Pt3Se4 (R-3m), P_Se (site 2 of 2), 1 in 16 / r2SCAN+rVV10 / cell length a: 3.733 Å / cell length c: 34.85 Å / average distance from the impurity site to the 3 nearest atoms: 2.236 Å / lattice volume change on a per-atom basis: 0.165 %
N4SiSnZn2 (Pmn21) / HSE06 / cell length a: 6.342 Å / lattice constant b: 5.638 Å / cell length c: 5.250 Å / D_calc: 5.901 g/cm³ / mean nearest-neighbour (NN) spacing: 1.857 Å / shortest interatomic distance d_min: 1.743 Å
AgIn2MnTe4 (I-42m) / r2SCAN / cell length a: 6.626 Å / cell length c: 12.65 Å
Y2Au2Bi (P4/mbm) / r2SCAN / cell length a: 7.907 Å / cell length c: 3.916 Å / D_calc: 10.59 g/cm³ / mean nearest-neighbour (NN) spacing: 2.957 Å / shortest interatomic distance d_min: 2.808 Å
LiNbO3-type LiO3Ta / r2SCAN / cell length a: 5.137 Å / cell length c: 13.80 Å [lab value: a = 5.151, c = 13.773 Å (single crystal, 298 K, near-stoichiometric composition)]
Al3As4In2P (Imm2) / r2SCAN / cell length a: 4.095 Å / lattice constant b: 4.106 Å / cell length c: 29.04 Å
InSiTe3 (P-31m), Ir_Si, 1 in 6 / r2SCAN+D3(BJ) / cell length a: 7.053 Å / cell length c: 7.223 Å / average distance from the impurity site to the 4 nearest atoms: 2.453 Å / lattice volume change on a per-atom basis: -0.522 %
PRuSr (P4/nmm) / r2SCAN / cell length a: 4.020 Å / cell length c: 9.080 Å
Cu7In (Fm-3m), Fe_Cu (next to 10 Cu and 2 In), 1 in 28 / r2SCAN / cell length a: 7.411 Å / average distance from the impurity site to the 12 nearest atoms: 2.623 Å / lattice volume change on a per-atom basis: 0.237 %
perovskite GeO3Zn (Pnma) / PBEsol / cell length a: 5.078 Å / lattice constant b: 7.346 Å / cell length c: 5.013 Å / D_calc: 6.606 g/cm³ / mean nearest-neighbour (NN) spacing: 1.921 Å / mean bond length at the Ge site for 6-fold coordination: 1.913 Å
Na2CdSiSe4 (I-4), V substituting for Si, 1 in 4 / HSE06 / cell length a: 6.568 Å / cell length c: 10.57 Å / average distance from the impurity site to the 4 nearest atoms: 2.333 Å / lattice volume change on a per-atom basis: 1.017 %
Al4Cu7Ga (P-1) / r2SCAN / cell length a: 4.643 Å / lattice constant b: 5.182 Å / cell length c: 6.505 Å
HfSnSi2O8 (Cmmm) / HSE06 / cell length a: 6.301 Å / lattice constant b: 6.461 Å / cell length c: 5.871 Å
Co8Mo (I4/mmm) / r2SCAN / cell length a: 7.562 Å / cell length c: 3.568 Å
RuV3 (Cmcm), Ta_V (site 1 of 2), 8.33% Ta / r2SCAN / cell length a: 6.013 Å / lattice constant b: 8.452 Å / cell length c: 4.239 Å / average distance from the impurity site to the 14 nearest atoms: 2.784 Å / lattice volume change on a per-atom basis: 2.361 %
HfPt3S3Se5 (Cm) / r2SCAN+D3(BJ) / cell length a: 23.45 Å / lattice constant b: 3.654 Å / cell length c: 6.206 Å